Simulation summary

[r²SCAN+U] CaCuCmO3Cl [P4/nmm, tetragonal]: 2p-projected electron count per O site in the occupied bands = 5.0, VBM-referenced center of mass of the occupied O 2p partial DOS = -3.07 eV, 3p-projected electron count per Cl site in the occupied bands = 5.7, VBM-referenced center of mass of the occupied Cl 3p partial DOS = -3.62 eV
[r2SCAN meta-GGA] thortveitite-type Sc2Si2O7: 3d-projected electron count per Sc site in the occupied bands = 1.1, VBM-referenced center of mass of the occupied Sc 3d partial DOS = -2.73 eV, 3p-projected electron count per Si site in the occupied bands = 0.9, VBM-referenced center of mass of the occupied Si 3p partial DOS = -4.09 eV, 2p-projected electron count per O site in the occupied bands = 5.1, VBM-referenced center of mass of the occupied O 2p partial DOS = -2.36 eV
[r2SCAN meta-GGA] Rh5AgIn4 [P4/mmm]: 5p-projected electron count per In site in the occupied bands = 2.0, mean energy of the filled indium 5p states measured from the Fermi level = -4.02 eV
[r2SCAN meta-GGA] CuAg5 [Cm]: 3d-projected electron count per Cu site in the occupied bands = 9.8, mean energy of the filled copper 3d states measured from the Fermi level = -2.39 eV, 4d-projected electron count per Ag site in the occupied bands = 9.9, mean energy of the filled silver 4d states measured from the Fermi level = -4.84 eV